First-principles data

| Formula | Space group | System | Functional | Remark | Gallium-69 contact hyperfine constant [MHz] | b(⁶⁹Ga) (axial hf term, A∥ = a + 2b) [MHz] |
|---|---|---|---|---|---|---|
| monoclinic gallium oxide | - | gallium-site calcium next to gallium-site aluminum, charge 0, spin 1/2, on the Ga site with 6 O at a mean 2.00 Å and the Ga site with 6 O at a mean 2.00 Å, about C1 symmetry, nucleus: Ga with 4 O at 1.83 to 1.87 Å, 4.19 Å from the atom with the most spin | hybrid DFT (HSE06) | the isotropic part lacks core polarization | -7.60 | 1.73 |
| hexagonal gallium nitride | - | gallium-site manganese next to gallium-site magnesium, charge -1, spin 2, about Cs symmetry, nucleus: Ga with 4 N at 1.93 to 1.95 Å, 3.18 Å from the atom with the most spin, mean of 2 alike | hybrid DFT (HSE06) | the isotropic part lacks core polarization | 14.0 | 0.86 |
| zincblende gallium arsenide | - | hydrogen interstitial next to gallium-site boron, charge 0, spin 1/2, about C3v symmetry, nucleus: Ga with 4 As at 2.43 to 2.45 Å, 2.43 Å from the atom with the most spin, mean of 3 alike | hybrid DFT (HSE06) | the isotropic part lacks core polarization | -54.6 | 0.49 |
| alpha-quartz silica | - | silicon-site gallium next to silicon-site gallium, charge -1, spin 1/2, about C1 symmetry, nucleus: Ga with 4 O at 1.78 to 1.90 Å, part of the defect, 1.9 Å from the atom with the most spin | hybrid DFT (HSE06) | the isotropic part lacks core polarization | -79.9 | 1.66 |
| α-alumina | R-3c | aluminum-site gallium next to aluminum-site carbon, charge +2, spin 1/2, about C1 symmetry, nucleus: Ga with 5 O at 1.81 to 2.12 Å, part of the defect, 4.26 Å from the atom with the most spin | DD-PBE0 on HSE06 geometries | the isotropic part lacks core polarization | -1.13 | 0.29 |
| zinc-blende GaP | F-43m | Cd on Ga's site next to Cd on Ga's site, charge -1, spin 1/2, about C2v symmetry, nucleus: Ga with 4 P at 2.30 to 2.37 Å, 2.3 Å from the atom with the most spin, mean of 2 alike | DD-PBE0 on HSE06 geometries | the isotropic part lacks core polarization | -34.9 | -1.01 |